Computed values

compound	symmetry	system	functional	remark	surface energy γ [J m-2]
NbCo3	P63/mmc	(0001) surface, 8.3 Å film	DFT (r2SCAN)	doubtful: it includes the strain energy of another functional's geometry	2.94